PBE gives trigonal MnZnS2 (P-3m1) (remark: not the ground state) a total magnetic moment per atom of 1.25 Bohr magnetons per atom.